Calculated properties

Formula  Symmetry  Functional  Remark  Calculated band-gap energy [eV]
K2ThCl8  C2/m  r²SCAN+rVV10  -  3.25
BeHgSe<sub>2</sub>  P-4m2  HSE  -  1.44
elpasolite FeNaRb<sub>2</sub>F<sub>6</sub>  -  HSE  -  5.30
AlZn<sub>3</sub>La<sub>2</sub>  Fmmm  r²SCAN  -  0.00
PtPdBa  Imma  r²SCAN  -  0.00
BiMg2RhO6  R3  HSE  -  1.04
CePbTeO<sub>6</sub>  P-31c  r²SCAN  -  1.50
NH<sub>4</sub>Ho(SO<sub>4</sub>)<sub>2</sub>·H<sub>2</sub>O  P2<sub>1</sub>/c  HSE  4f levels left out  7.59